compound; space group; system; functional; remark; result
diamond cubic Si; Fd-3m; interstitial Cd, net spin 1 μB at charge +1 and 0 μB at charge 0, in a metastable form at charge 0; HISS; "one charge is never the lowest (negative U); such values missed their lab check"; "Franck–Condon relaxation energy in charge state +1 after a vertical transition from charge state 0 0.01 eV; electron–phonon coupling strength (Huang–Rhys factor) in charge state +1, from the geometry of charge state 0 0.23; energy of the effective phonon mode at charge +1, 1D configuration coordinate for the +1/0 transition 34 meV; Franck–Condon relaxation energy in charge state 0 after a vertical transition from charge state +1 0.01 eV; electron–phonon coupling strength (Huang–Rhys factor) in charge state 0, from the geometry of charge state +1 0.23; energy of the effective phonon mode at charge 0, 1D configuration coordinate for the +1/0 transition 33 meV"
one Pb atom on free-standing graphene with a six-atom hole (one ring); -; where it lands, in a periodic sheet of 66 atoms; r²SCAN+rVV10; -; φ on the metal-atom side 4.34 eV
ZrO2 + 12.5 at.% Gd + 12.5 at.% Ta (cation basis), orthorhombic Pbca, antipolar; -; 0 GPa, Zr24Gd4Ta4O64 quasirandom supercell, single configuration; r²SCAN+rVV10; -; cell volume normalized per cation site 34.06 Å3
niobium arsenide (NbAs); I41md, No. 109; freestanding (112) thin film (t = 1.13 nm), asymmetric slab of 10 atomic layers, Nb-terminated top surface, T = 300 K, transport along [11-1]; RPBE on rescaled r²SCAN geometries; "not checked against measurements; functionals differ widely on its moments"; "ballistic electrical conductance per unit width with a rigid -0.2 eV shift of the Fermi level 1.56 G₀/nm; ballistic electrical conductance per unit width with a rigid -0.1 eV shift of the Fermi level 2.26 G₀/nm; ballistic electrical conductance per unit width with a rigid +0.1 eV shift of the Fermi level 2.98 G₀/nm; ballistic electrical conductance per unit width with a rigid +0.2 eV shift of the Fermi level 2.81 G₀/nm"
bare Ru(0001); -; W atom (bonded to 6 F, and to Ru of the surface) of intact adsorbed WF6, coverage 0.99 per nm²; r²SCAN+rVV10; -; "shortest W-F bond distance 1.86 angstrom; distance from W to its farthest bonded F neighbor 2.14 angstrom; W–Ru bond length to the surface 2.42 angstrom; z coordinate relative to the highest non-hydrogen atom of the slab without adsorbate 2.3 angstrom"
Ca/Zr co-substituted wurtzite AlN with cation-site fractions of 16.7% Ca and 16.7% Zr; -; (0001) epitaxial film, +3% biaxial strain, alloy modeled by one Al32Ca8Zr8N48 SQS; r²SCAN+rVV10; not checked against measurements; "a-axis lattice parameter 3.405 angstrom; unit-cell parameter c 4.976 angstrom"
OH-terminated amorphous InGaZnO4 (6.9 OH nm⁻²); -; W atom (bonded to 6 F, and to O of the surface) of intact adsorbed WF6, at a coverage of 0.86/nm²; r²SCAN+rVV10; "one small patch, and a learned potential made the glass; the surface is metastable, as it has a lower form; a bond of the surface opens"; "shortest W-F bond distance 1.85 angstrom; distance from W to its farthest bonded F neighbor 2.06 angstrom; W–O bond length to the surface 1.78 angstrom; z coordinate relative to the highest non-hydrogen atom of the slab without adsorbate 1.1 angstrom"
gas-phase dissociative ionization e⁻ + nPrNH2 → CH3CH2CH2NH + H⁺ + 2 e⁻; -; parent molecule: propylamine; PBE0-D3(BJ)//ωB97X-D3(BJ); -; thermodynamic threshold energy at 0 K 17.68 eV